[r2SCAN ΔSCF on r2SCAN+rVV10 geometries] clean amorphous InGaZnO₄ surface, Zn atom (bonded to 2 Cl, and to 2 O of the surface) of intact adsorbed ZnCl2, surface coverage 0.86 nm⁻² (remark: not checked against measurements; one small patch, and a learned potential made the glass): shift in Zn 2p3/2 core ionisation energy relative to zinc attached to 2 Cl in ZnCl₂ gas = -2.36 eV, Zn 2p3/2 CLS in the initial-state approximation, relative to Zn bonded to 2 Cl in an isolated ZnCl₂ molecule = -1.08 eV, final-state term of ΔBE(Zn 2p3/2) vs. gas-phase ZnCl₂ (reference Zn bonded to 2 Cl) = -1.28 eV
[DFT (PBEsol)] hydroxylated (101) face of α-cristobalite SiO₂ with 4.9 OH nm⁻² present as single silanols, band of the O-H stretch of hydrogen-bonded OH bonded to Si (the lower in wavenumber of 2 such; one mode per cell) at the reacting site after the step O-SiH2I* + H2O → O-SiH2(OH)* + HI (earlier: SiH2I2 binds at O-H and loses I as HI), in-plane cell area of 1.6 nm² (remark: not checked against measurements; the product may have lower forms): surface-normal component of the infrared intensity per cell = 180 km/mol